LaBiO₃ (R3c), ε = +2% along [0001], all other strain components zero
functional: SevenNet-l3i5+D3(BJ) (machine-learned potential)
E_strained − E_unstrained: 1.430 meV atom⁻¹
axial stress under uniaxial loading (tensile positive): 1.360 GPa

TiF2Cl2 (Cmmm), -0.5% biaxial strain in the (010) plane
functional: CHGNet 0.3.0+D3(BJ) (machine-learned potential)
E_strained − E_unstrained: 0.467 meV atom⁻¹
direction-averaged in-plane stress σ_ip (positive for tension): -0.710 GPa

ordered Sn₀.₅Si₀.₅C (P3m1), -1.5% isotropic strain within the (0001) plane
functional: RPBE+D3
E_strained − E_unstrained: 7.900 meV atom⁻¹
direction-averaged in-plane stress σ_ip (positive for tension): -6.338 GPa

ordered Hf₀.₅Ti₀.₅NbO₄ (Cmm2), +1.5% isotropic strain within the (010) plane
functional: MACE-MPA-0 (machine-learned potential)
E_strained − E_unstrained: 6.897 meV atom⁻¹
direction-averaged in-plane stress σ_ip (positive for tension): 5.944 GPa

ordered Na₀.₅Li₀.₅NbO₃ (R3), +1.5% isotropic strain within the (0001) plane
functional: PBE
E_strained − E_unstrained: 2.580 meV atom⁻¹
direction-averaged in-plane stress σ_ip (positive for tension): 2.611 GPa

ordered ZnS₀.₆₂₅Se₀.₃₇₅ (P3m1), +1% isotropic strain within the (0001) plane
functional: Stillinger-Weber (force field)
E_strained − E_unstrained: 1.731 meV atom⁻¹
direction-averaged in-plane stress σ_ip (positive for tension): 1.315 GPa

ordered Hf₀.₅Ti₀.₅Ge (Pmma), uniaxial strain ∥ [001]: -3.6%
functional: PBEsol
remark: doubtful
E_strained − E_unstrained: 6.384 meV atom⁻¹

KCdSb (P4/nmm), -2% isotropic strain within the (001) plane
functional: LDA
E_strained − E_unstrained: 4.838 meV atom⁻¹
direction-averaged in-plane stress σ_ip (positive for tension): -1.273 GPa

MgAl (P2/m), +0.5% uniaxial strain along [001]
functional: MEAM (force field)
E_strained − E_unstrained: 0.108 meV atom⁻¹
axial stress under uniaxial loading (tensile positive): 0.347 GPa

ScNaF₄ (R3̄m), uniaxial strain ∥ [0001]: +0.8%
functional: PBE
E_strained − E_unstrained: 0.039 meV atom⁻¹
axial stress under uniaxial loading (tensile positive): 0.547 GPa

In3Al3N5P (P3m1), +1.5% biaxial strain in the (0001) plane
functional: r²SCAN+rVV10
E_strained − E_unstrained: 5.062 meV atom⁻¹
direction-averaged in-plane stress σ_ip (positive for tension): 3.846 GPa

10H-SiC (P3m1), -1.2% uniaxial strain along [0001]
functional: PET-OMat-S (machine-learned potential)
E_strained − E_unstrained: 2.515 meV atom⁻¹
axial stress under uniaxial loading (tensile positive): -6.444 GPa

ScGa₂AlO₆ (Cm), ε_biax = +4.5% in the (001) plane, all other strains zero
functional: MACE-MPA-0 (machine-learned potential)
E_strained − E_unstrained: 46.82 meV atom⁻¹
direction-averaged in-plane stress σ_ip (positive for tension): 13.70 GPa

ordered PdSe₀.₇₅S₁.₂₅ (R3), +3% isotropic strain within the (101̄0) plane
functional: PET-OMat-S (machine-learned potential)
E_strained − E_unstrained: 8.787 meV atom⁻¹
direction-averaged in-plane stress σ_ip (positive for tension): 2.711 GPa

δ-MoN (P6₃mc), -1% isotropic strain within the (0001) plane
functional: PET-OMat-S (machine-learned potential)
E_strained − E_unstrained: 3.218 meV atom⁻¹
direction-averaged in-plane stress σ_ip (positive for tension): -5.051 GPa

Tl4Ga4SSe7 (Pm), +1% biaxial strain in the (001) plane
functional: vdW-DF-C09
E_strained − E_unstrained: 1.280 meV atom⁻¹
direction-averaged in-plane stress σ_ip (positive for tension): 0.720 GPa

In4Te2SeS (Cm), -1.5% biaxial strain in the (100) plane
functional: PET-OMat-S (machine-learned potential)
E_strained − E_unstrained: 2.148 meV atom⁻¹
direction-averaged in-plane stress σ_ip (positive for tension): -0.755 GPa

zinc-blende HgSe (F-43m), -1.2% biaxial strain in the (001) plane
functional: LDA
E_strained − E_unstrained: 0.977 meV atom⁻¹
direction-averaged in-plane stress σ_ip (positive for tension): -0.476 GPa

TaNbO₅ (Pm), -1.6% isotropic strain within the (001) plane
functional: PBEsol
E_strained − E_unstrained: 8.665 meV atom⁻¹
direction-averaged in-plane stress σ_ip (positive for tension): -5.912 GPa

chalcopyrite CuAlS₂, uniaxial strain ∥ [001]: +2%
functional: PBE
E_strained − E_unstrained: 1.405 meV atom⁻¹
axial stress under uniaxial loading (tensile positive): 1.252 GPa

Ag₃Al₅ (P4/mmm), ε_biax = +3% in the (001) plane, all other strains zero
functional: PET-OMAD-S (machine-learned potential)
E_strained − E_unstrained: 17.52 meV atom⁻¹
direction-averaged in-plane stress σ_ip (positive for tension): 5.460 GPa

TiZrTe4 (P2/m), -1.2% uniaxial strain along [010]
functional: rev-vdW-DF2
E_strained − E_unstrained: 0.835 meV atom⁻¹
axial stress under uniaxial loading (tensile positive): -0.841 GPa

PtPd₂Ni₃Si₃ (Amm2), -0.8% isotropic strain within the (010) plane
functional: PET-OMAD-S (machine-learned potential)
E_strained − E_unstrained: 1.092 meV atom⁻¹
direction-averaged in-plane stress σ_ip (positive for tension): -1.846 GPa

Ga2NP (P3m1), +0.75% uniaxial strain along [11-20]
functional: PBE
E_strained − E_unstrained: 0.308 meV atom⁻¹
axial stress under uniaxial loading (tensile positive): 0.965 GPa

SnBi₄Te₇ (P3̄m1), -1.5% isotropic strain within the (0001) plane
functional: GFN1-xTB (tight binding)
E_strained − E_unstrained: 2.155 meV atom⁻¹
direction-averaged in-plane stress σ_ip (positive for tension): -0.782 GPa

ordered Ga₀.₇₅Al₀.₂₅N (Cm), +2% isotropic strain within the (001) plane
functional: GFN1-xTB (tight binding)
E_strained − E_unstrained: 5.347 meV atom⁻¹
direction-averaged in-plane stress σ_ip (positive for tension): 3.270 GPa

MoRu₃ (P6̄m2), ε = +3% along [112̄0], all other strain components zero
functional: PET-OMat-S (machine-learned potential)
E_strained − E_unstrained: 15.94 meV atom⁻¹
axial stress under uniaxial loading (tensile positive): 11.37 GPa

HfMoO₅ (Pm), uniaxial strain ∥ [100]: -3%
functional: PET-MAD-S 1.6+D3(BJ) (machine-learned potential)
E_strained − E_unstrained: 5.226 meV atom⁻¹
axial stress under uniaxial loading (tensile positive): -4.202 GPa

brookite TiO2 (Pbca), +2.4% biaxial strain in the (001) plane
functional: LDA
E_strained − E_unstrained: 11.85 meV atom⁻¹
direction-averaged in-plane stress σ_ip (positive for tension): 7.485 GPa

alpha-CsCl (Pm3̄m), +0.75% isotropic strain within the (110) plane
functional: PET-OMAD-S+D3(BJ) (machine-learned potential)
E_strained − E_unstrained: 0.476 meV atom⁻¹
direction-averaged in-plane stress σ_ip (positive for tension): 0.313 GPa

As₂Te₃ (C2/m), uniaxial strain ∥ [100]: -0.8%
functional: PBE+D3(BJ)
E_strained − E_unstrained: 0.285 meV atom⁻¹
axial stress under uniaxial loading (tensile positive): -0.426 GPa

beta-quartz SiO₂, uniaxial strain ∥ [0001]: +0.5%
functional: PBE
E_strained − E_unstrained: 0.101 meV atom⁻¹
axial stress under uniaxial loading (tensile positive): 0.494 GPa